First-principles data

Ccce AuSn4(001) on P4/nmm InBi(001) | r2SCAN+rVV10 | interfacial work of separation 0.50 J/m2 | shortest distance across the interface 2.95 angstrom | CPD -0.14 eV
P21/m TiS3(101) on R-3m CdCN2(01-12) | r2SCAN+rVV10 | interfacial work of separation 0.40 J/m2 | shortest distance across the interface 2.81 angstrom | interface dipole (ID) -0.24 eV
palladium(001)/Sr-terminated strontium molybdate(IV) (001) interface | r2SCAN+rVV10 | interfacial work of separation 1.67 J/m2 | work of adhesion (limited to the metal's work of cohesion) 1.67 J/m2 | wetting angle 102 degrees | interfacial spacing d 2.64 angstrom
hexagonal zinc oxide (0001)A on a trigonal tin disulfide (0001) substrate | r2SCAN+rVV10 | interfacial work of separation 0.53 J/m2 | shortest distance across the interface 1.59 angstrom | interface dipole (ID) -0.67 eV
Pm-3m RuAl(110) on P63mc CuI(10-10) | r2SCAN+rVV10 (remark: this method failed a lab check: work of separation) | interfacial work of separation 1.58 J/m2
gold(111)/titanium monosilicide (110) interface | r2SCAN+rVV10 | interfacial work of separation 2.43 J/m2 | work of adhesion (limited to the metal's work of cohesion) 2.43 J/m2 | wetting angle 10 degrees | interfacial spacing d 1.73 angstrom
orthorhombic tetraindium tritelluride (010) on a tetragonal HgCdTe2(100) [zincblende (110)] substrate | r2SCAN+rVV10 | interfacial work of separation 0.32 J/m2 | shortest distance across the interface 2.95 angstrom | interface dipole (ID) -0.25 eV
orthorhombic zinc germanium nitride (100) on an orthorhombic zinc orthostannate (101) [spinel (111)] substrate | r2SCAN+rVV10 | interfacial work of separation 2.19 J/m2 | shortest distance across the interface 1.88 angstrom | interface dipole (ID) 1.83 eV
R-3c Ni3C(11-23) on P2/c InNbO4(010) | r2SCAN+rVV10 (remark: this method failed a lab check: work of separation) | interfacial work of separation 1.49 J/m2
cubic cadmium selenide (110) on an orthorhombic platinum dioxide (010) substrate | r2SCAN+rVV10 | interfacial work of separation 1.23 J/m2 | shortest distance across the interface 2.14 angstrom | interface dipole (ID) -1.99 eV
marcasite-type copper diselenide (010) on a 1:2 ordered perovskite barium magnesium niobate (0001) substrate | r2SCAN+rVV10 (remark: this method failed a lab check: work of separation) | interfacial work of separation 0.51 J/m2
rhombohedral KPrO2(0001) on a rhombohedral indium monoselenide (0001) substrate | r2SCAN+rVV10 | interfacial work of separation 0.29 J/m2 | shortest distance across the interface 3.40 angstrom | interface dipole (ID) -2.52 eV